Calculated properties

HSE06 on r²SCAN geometries predicts that a hydroxyl's H at interstitial H (charge +1) in amorphous phase of In-Ga-Zn-O with 2:3:1 cation stoichiometry (remark: such values missed their lab check, which had only other elements; a learned potential made the glass; some sites aren't minima in HSE06; some sites include a lasting rearrangement of the glass) has an average absolute value of C_Q(²H) across 34 sites of 0.240 MHz, a ²H nuclear quadrupole coupling constant C_Q (absolute value, minimum over 34 sites) of 0.143 MHz, a ²H C_Q magnitude (max. of 34 sites) of 0.286 MHz, a standard deviation (1σ) of the magnitude of the ²H quadrupolar coupling constant C_Q over 34 sites of 0.038 MHz, a ²H NQCC magnitude abs(C_Q), averaged over the 4 sites where its O is bonded to 2 Ga of 0.253 MHz and a ²H quadrupole coupling e²qQ/h (C_Q), average magnitude over the 3 sites with the H-bearing O bonded to 2 In and 1 Zn of 0.233 MHz. ωB97M-V/SMD//B3LYP-D4 predicts that the second intermediate in the aqueous cleavage of the Ge-N bond of GeF3-NHGe(OH)3 (a cluster model of the oxidised surface of a nitride of Ge) by H3PO4 (3 further explicit waters, etchant at 1 mol/L, associative path; at this point: adduct) has a WBI of the Ge–N bond to the leaving group of 0.59, an IAO partial charge of the central Ge of 1.87 e, an IAO charge on the leaving N of -0.89 e and a Wiberg bond order (WBO) of the new germanium–oxygen bond of 0.70. LAK on r²SCAN geometries predicts that an O atom (bonded to 1 Ga and 2 Zn; 3.28 Å from the defect) at interstitial H (charge -1; as a hydroxyl; nearest metals Zn at 2.5 Å, Ga at 2.5 Å, Zn at 2.5 Å, Ga at 2.6 Å and Ga at 3.0 Å) in amorphous Ga-Zn mixed oxide with a molar Ga-to-Zn ratio of 1:1 (remark: such values missed their lab check; a learned potential made the glass; metals trap two of the electrons; includes a lasting rearrangement of the glass) has a NQCC C_Q for ¹⁷O of 4.69 MHz. r²SCAN gives one C atom captured by the Zr monovacancy in ZrSi2 [No. 63] (carbon with 3 Si and 1 Zr in its coordination shell) a smallest ħω of the three localized C modes in a rigid host lattice of 52 meV, a second-lowest of the three local vibrational mode energies of C (host atoms fixed) of 89 meV and a highest of the three localised-mode energies of carbon (frozen host) of 92 meV. GGA-PBEsol predicts that SnS-type GeSe monolayer, uncharged 180° domain wall (at +2% strain along the armchair axis with the other axis held, started on a row with an upper metal, two walls per 6 cells) (remark: not checked against measurements; the wall may be at a saddle, and functionals differ widely) has a DW energy EDW (negative if the striped state is preferred) of 40.78 meV/Å and a maximum polar displacement within a domain as a fraction of the single-domain value of 0.58. r²SCAN predicts that Cr on Ta's site at the coherent twin boundary on (112) in Ta [Im-3m] (after sliding sideways from the ideal structure) has a m_Cr at the fault-plane nearest site of 2.63 μ_B and a local magnetic moment on Cr in the bulk-like region away from the fault of 2.46 μ_B. r²SCAN on HSE06 geometries gives boron on the nitrogen site (B_N) in h-BN [No. 194] (at the measured lattice, charge -1, spin 1/2, about C3v symmetry, nucleus: N with 3 B at 1.42 to 1.46 Å, 2.61 Å from the atom with the most spin, mean of 6 alike) a ¹⁴N NQCC of -0.76 MHz and a Voronoi spin population of the atom of 0.013 electrons. HSE06 on r²SCAN+rVV10 geometries predicts that a free-standing (101) slab of polar orthorhombic (Pca21) Hf0.5Zr0.5O2 with 8 cation layers (polar c axis, alternate Hf and Zr layers, under +1.5% biaxial strain, OH⁻/H⁺ capping, 1 of each per 38 Å² cell, OH⁻ on the positive face and H⁺ on the negative face) (remark: not checked against measurements; the bare film is only metastable; sensitive to the arrangement of H) has a Δ(E_vac − E_VBM) relative to the bare film (bulk VBM, mean of the two faces) of 0.19 eV. DD-PBE0 on HSE06 geometries gives the hafnium–lithium complex (Hf_Al–Li_Al) in 2H-AlN (charge 0, spin 1/2, about C1 symmetry, nucleus: N with 3 Al at 1.89 to 1.91 Å and 1 Li at 2.26 Å, with the most spin) a ¹⁴N isotropic hyperfine coupling constant of 20.9 MHz, a nitrogen-14 anisotropic hyperfine parameter (A∥ − a)/2 of 36.0 MHz, a ¹⁴N NQCC of 5.69 MHz and a Voronoi spin population of the atom of 0.774 electrons. HSE06 on r²SCAN geometries gives a Zn atom (bonded to 4 O; 3.54 Å from the defect) at interstitial H (charge -1; as H on metal; nearest metals Zn at 1.6 Å, Zn at 1.6 Å, Ga at 3.0 Å, Zn at 3.5 Å and Zn at 3.6 Å) in amorphous Ga-Zn oxide (Ga:Zn = 1:2) (remark: such values missed their lab check; a learned potential made the glass; usually not the lowest form at this charge; includes a lasting rearrangement of the glass; the sign means little, as η is near 1) a ⁶⁷Zn NQCC (C_Q) of -17.3 MHz. B2GP-PLYP-D3(BJ)//ωB97X-D3(BJ) gives the gas-phase dissociative electron attachment e⁻ + Sn(OH)(iPr-amd) → Sn(OH)⁻ + iPr-amd (iPr-amd: N,N'-diisopropylacetamidinato) (remark: not checked against measurements) a minimum energy thermochemically required for the reaction at 0 K of 2.99 eV. RPBE + defect scattering theory predicts that one extra Si atom in CoSi2 [No. 225] (kick-out configuration on an Co site) (remark: not checked against measurements; less reliable, as a host atom has left its site) has a dρ_0/dc (c → 0) of 15.2 μΩ cm per at.%. r²SCAN predicts that substitutional iridium (Ir_C) in C [No. 227] (net spin moment: 1 μB for charge 0, 0 μB for charge -1) (remark: such values missed their lab check) has a photoluminescence linewidth at 0 K for recombination of a conduction-band electron with the defect in charge state 0 of 0.17 eV and a PL band width W(0 K) for hole capture by the -1 state of 0.17 eV. HISS gives C on O's site in rutile SnO2 [P42/mnm] (net spin 1 μB at charge +5 and 0 μB at charge +4, in a metastable form at charge +4) (remark: it has rearranged away from the named sites; one charge is never the lowest (negative U); the same atoms are lower as another defect; an unsure charge correction; such values missed their lab check) a Franck–Condon relaxation energy in charge state +5 after a vertical transition from charge state +4 of 1.22 eV, a Huang–Rhys S of the final charge state +5 after a vertical transition at the geometry of charge state +4 of 57, a ħω_eff, charge state q = +5, along the +5/+4 configuration coordinate of 17 meV, a Franck–Condon relaxation energy in charge state +4 after a vertical transition from charge state +5 of 0.87 eV, a Huang–Rhys S of the final charge state +4 after a vertical transition at the geometry of charge state +5 of 35 and a ħω_eff, charge state q = +4, along the +5/+4 configuration coordinate of 19 meV. r²SCAN predicts that an O atom (bonded to 3 Ga; 3.70 Å from the defect) at an O vacancy (charge +2; the missing O was bonded to 3 Ga; nearest metals Ga at 1.9 Å, Ga at 2.1 Å, Ga at 2.4 Å, Ga at 3.5 Å and Ga at 3.5 Å) in amorphous Ga2O3 (remark: not checked against measurements; a learned potential made the glass; without the cell's charged background, about 0.2 eV higher per unit of positive charge; with the core hole its sign may differ) has an O 1s binding energy shift in the initial-state approximation, relative to the O mean in the pristine film of 0.12 eV and an initial-state oxygen 1s core-electron binding energy minus that of the same atom without the defect of 0.11 eV. HSE06 on r²SCAN+rVV10 geometries predicts that wurtzite AlN with Ca on 8.33% of the cation sites and Ti on 8.33% of the cation sites ((0001) film at -2% biaxial strain, one quasi-random Al40Ca4Ti4N48 cell) (remark: this method missed its lab check) has a computed bandgap (counting any defect levels) of 2.9 eV. optB86b-vdW on r²SCAN geometries predicts that germanium diffusing interstitially in NiSi2 [No. 225] (remark: not checked against measurements) has a 3D migration barrier of 0.97 eV and a dissolution energy of Ge at the rate-limiting saddle point (reference: bulk germanium) of 4.99 eV. PBEsol ΔSCF on r²SCAN+rVV10 geometries predicts that a C atom (bonded to N and 3 C; one of 2 alike) of intact adsorbed W(NtBu)2(NMe2)2 on adsorbate-free Cu (111) facet (at a coverage of 0.67/nm²) (remark: not checked against measurements) has a core-level C 1s binding-energy shift (relative to C bonded to N and 3 C in gaseous W(NtBu)2(NMe2)2, after adding the adsorbate-free surface's work function) of 0.09 eV. r²SCAN gives an O atom (bonded to 3 In; 3.76 Å from the defect) at an O vacancy holding one H (charge +1; as H on metal; the missing O was bonded to 3 In; nearest metals In at 2.0 Å, In at 2.3 Å, In at 2.4 Å, In at 3.1 Å and In at 3.2 Å) in amorphous In-Zn mixed oxide with a molar In-to-Zn ratio of 2:1 (remark: not checked against measurements; a learned potential made the glass; the structure isn't a minimum in HSE06; without the cell's charged background, about 0.2 eV higher per unit of positive charge; with the core hole its sign may differ) an O 1s binding energy shift in the initial-state approximation, relative to the O mean in the pristine film of 0.19 eV and an initial-state oxygen 1s core-electron binding energy minus that of the same atom without the defect of 0.07 eV. r²SCAN gives K migration by the vacancy mechanism in TiB2 [P6/mmm] (on Ti's site, paired with a vacancy of Ti) a net Bader charge of the K atom in the transition state of 0.43 e, a magnetic moment of K at the transition state of 0 μ_B, a transition-state relaxation volume of 14.2 Å^3, a closest K-Ti contact in the saddle-point configuration of 2.28 Å and a closest K-B contact in the saddle-point configuration of 2.47 Å. LAK on r²SCAN geometries predicts that an O atom (bonded to 3 Ga; 3.53 Å from the defect) at an O vacancy holding one H (charge +1; as H on metal; the missing O was bonded to 3 Ga; nearest metals Ga at 1.6 Å, Ga at 2.2 Å, Ga at 2.7 Å, Zn at 3.2 Å and Ga at 3.5 Å) in amorphous Ga-Zn mixed oxide with a molar Ga-to-Zn ratio of 2:1 (remark: such values missed their lab check; a learned potential made the glass) has a NQCC C_Q for ¹⁷O of 3.88 MHz. rev-vdW-DF2 predicts that SnSSe over HfSe2 (Se, Sn and S planes from the bottom up) at the AbC AbC/AbC BcA midpoint stacking (anion positions in capital letters, lowest plane first, strained to remove the lattice mismatch) (remark: not checked against measurements) has an out-of-plane potential difference (top minus bottom, in vacuum) of -363.5 mV. B3LYP-D4/C-PCM gives the aqueous cleavage of the Ga-N bond of GaF2(H2O)-NHGa(OH)2(H2O) (a cluster model of GaN) by acid hydrolysis with H3O⁺ (3 further explicit waters, etchant at 1 mol/L, hydrolysis) (remark: this method missed its lab check; the metal has fewer neighbors than in many solids, so may react far more easily than its film; the metal may hold too few waters; ωB97M-V's barriers on metals are below measured ones; forms with a further bridge, which can be much lower, were left out) an increase in Gibbs energy at 25 °C across the pair of points setting the barrier in ωB97M-V of 64.2 kJ mol⁻¹. HSE06 on r²SCAN geometries predicts that a Ga atom (with a share of the trapped electrons; neighbours O at 1.83, 1.98 and 2.03 Å; nearest metal In at 2.71 Å; 1.55 Å from the defect) at an O vacancy (charge 0; the missing O was bonded to 1 In and 2 Ga; nearest metals In at 1.2 Å, Ga at 1.6 Å, Ga at 3.2 Å, Ga at 3.3 Å and Ga at 3.4 Å) in amorphous phase of In-Ga-Zn-O with 1:4:1 cation stoichiometry (remark: such values missed their lab check; a learned potential made the glass; includes a lasting rearrangement of the glass) has a C_Q(⁷¹Ga) of -29.3 MHz and a quadrupole asymmetry parameter η of 0.65.